Simulation summary

When intermetallic Sr3Pd8Cu (R3m) is calculated with DFT-r2SCAN, the C_abs/V of a small sphere in water (400–700 nm) is 21 μm²/μm³ and the C_abs/V of a small sphere in water (700–1350 nm) is 5.5 μm²/μm³.

When the barium copper germanide BaCuGe2 (R-3m) is calculated with DFT-r2SCAN, the size of the Cu NMR quadrupolar coupling C_Q is 8.48 MHz, the highest pure quadrupole resonance frequency of copper is 4.24 MHz, the EFG V_zz (Ge) is -0.31 ×10²¹ V/m², the Ge quadrupolar asymmetry parameter η_Q is 0.00, the size of the Ge NMR quadrupolar coupling C_Q is 1.45 MHz and the highest pure quadrupole resonance frequency of germanium is 0.241 MHz.

When Au3Sn2Ge2 (C2/m) is calculated with DFT-r2SCAN, the bulk modulus K is 74 GPa.

When C2H8AuBrN4S2 (C2/c) is calculated with DFT-HSE06, the theoretical energy gap is 3.83 eV.

We ran r2SCAN shifted to the HSE06 gap on the lithium copper oxide Li3CuO2 (Ibam) and found that its index of refraction along a at a wavelength of 589 nm is 1.97, its refractive index along the b axis at 589 nm is 1.97 and its refractive index at 589 nm for light polarized along c is 2.17.

We ran DFT-r2SCAN on intermetallic RuRh3Ga4 (P4/mmm) and found that its L* is 74, its CIE 1976 a* coordinate is -2, its CIELAB b* is 0.00 and its metric chroma C*_ab is 2.

When ZrFeCo (Imma) is calculated with DFT-r2SCAN, the density of states at the Fermi energy is 0.73 per eV per atom.

When intermetallic La2Y3Mg2 (Cmmm) is calculated with DFT-r2SCAN, the largest local spin moment inside an integration sphere is 0.28 μB.

We ran DFT-r2SCAN on the potassium titanium sulfide K2Ti2S5 (C2/c) and found that its K 3p PDOS per atom integrated over occupied states is 6.0, its K 3p-band center vs. VBM (occupied states) is -12.78 eV, its Ti 3d PDOS per atom integrated over occupied states is 2.6, its S 3p PDOS per atom integrated over occupied states is 4.8 and its S 3p-band center vs. VBM (occupied states) is -1.83 eV.

When NiSi4P4 (P1) is calculated with DFT-r2SCAN, the nearest-neighbour bond length d(Si–P) is 2.22 angstrom and the nearest-neighbour bond length d(Ni–Si) is 2.24 angstrom.

We ran DFT-r2SCAN on La2TeO6 (P2_12_12_1) and found that its energy spacing of the two uppermost valence bands is 0.00 eV.

We ran DFT-r2SCAN on the calcium palladium antimonide Ca2Pd6Sb (C2/m) and found that its stiffness matrix element C44 is 17.2 GPa, its stiffness matrix element C55 is 40.5 GPa, its stiffness matrix element C66 is 36.4 GPa, its stiffness matrix element C15 is 2.3 GPa, its stiffness matrix element C25 is -3.2 GPa and its stiffness matrix element C35 is 5.0 GPa.

We ran r2SCAN+rVV10 on Pu2SeS2 (Immm) and found that its hole effective mass along the c axis is 18 m_e and its m_h* along b is 45 m_e.

We ran DFT-r2SCAN on La2Pd3AlSi4 (P-4m2) and found that its EFG V_zz (La) is 5.87 ×10²¹ V/m², its La quadrupolar asymmetry parameter η_Q is 0.47, its size of the La NMR quadrupolar coupling C_Q is 29.2 MHz, its highest pure quadrupole resonance frequency of lanthanum is 6.13 MHz, its EFG V_zz (Al) is -1.60 ×10²¹ V/m² and its Al quadrupolar asymmetry parameter η_Q is 0.00.

When the potassium uranium iodide K2UI5 (Pnma) is calculated with r2SCAN+U, the magnetic moment is 0.38 μB/atom.

When Ni2S (C2/c) is calculated with DFT-r2SCAN, the Ni 3d PDOS per atom integrated over occupied states is 8.9, the barycentre of the filled part of the Ni 3d band referenced to the Fermi energy is -2.19 eV, the S 3p PDOS per atom integrated over occupied states is 4.6 and the barycentre of the filled part of the S 3p band referenced to the Fermi energy is -6.56 eV.

We ran r2SCAN+rVV10 on C9H14ClNO4S2 (P-1) and found that its density of states effective mass for electrons is 4.9 m_e, its effective DOS N_c (T = 300 K) is 2.7e+20 per cm³, its energy separation between the two lowest conduction bands is 0.06 eV, its effective hole mass is 9.6 m_e, its density-of-states mass m_d* for holes is 6.0 m_e and its effective density of states for holes at T = 300 K is 3.7e+20 per cm³.

When YbNi2Zn3 (P6/mmm) is calculated with DFT-r2SCAN, the density of states at the Fermi energy is 0.63 per eV per atom.

When K2S2O5 (P21/m) is calculated with DFT-r2SCAN, the bulk modulus K is 23 GPa.

When intermetallic La4Pd5Pt2 (P2/m) is calculated with DFT-r2SCAN, the absorptive part ε_2 of the interband dielectric function averaged from 800 to 2500 nm is 24.

When intermetallic Sr2Ca6Rh (Fm-3m) is calculated with DFT-r2SCAN, the mean atoms-in-molecules (AIM) basin volume for Sr is 36.3 Å3, the mean atoms-in-molecules (AIM) basin volume for Ca is 38.1 Å3 and the mean atoms-in-molecules (AIM) basin volume for Rh is 70.0 Å3.

We ran DFT-r2SCAN on the titanium chromium aluminum carbide TiCrAlC (P6_3mc) and found that its cell volume per atom is 12.5 Å³ per atom.

We ran r2SCAN+rVV10 shifted to the HSE06 gap on Rb2Hg2UBr6 (C2/m) and found that its refractive index n at 10° from [100] (λ = 589 nm) is 1.90, its n at 589 nm along the indicatrix axis 39° from the crystallographic c axis is 1.93 and its refractive index along the b axis at 589 nm is 1.99.

When intermetallic La3CuGa2 (Pnma) is calculated with DFT-r2SCAN, the ⟨q_Bader⟩(La) is 1.20 e, the ⟨q_Bader⟩(Cu) is -0.81 e and the ⟨q_Bader⟩(Ga) is -1.39 e.